According to PBEsol+U, Ca₂CrMoO₈ (space group No. 119) (remark: doubtful: it includes the strain energy of another functional's geometry) has an energy of mixing from CaCrO4 and CaMoO4 in the I41/amd structure of 0.143 meV/atom.